DFT results

- Li6GeO4Br2 (F-43m): r2SCAN + SOC ΔSO 0.32 eV, valence-band spin splitting 0.00 meV, magnitude of the conduction-band spin splitting 0.00 meV